Computed values

Crystal & System & Method & Remark & Core-level Ru 3d5/2 binding-energy shift (relative to the substrate's own line) [eV] & Initial-state part of the Ru 3d5/2 shift (relative to the substrate's own line) [eV] & Final-state (screening) part of the Ru 3d5/2 shift (relative to the substrate's own line) [eV] \\
\hline
pristine RuAl (110) facet & surface Ru atom (bonded to H, 6 Al and 4 Ru, and to Si of the adsorbate; 0.1 Å above the adsorbate-free surface's top heavy atom; one of 2 alike) beside reacted trisilylamine (split into H4NSi3 (on Al and Ru) and 5 × H (on Ru)), coverage 1.00 × 10¹⁴ cm⁻² & r2SCAN ΔSCF on r2SCAN+rVV10 geometries & its lab check passed, but had no case like this; other products may be lower & 0.25 & 0.14 & 0.11 \\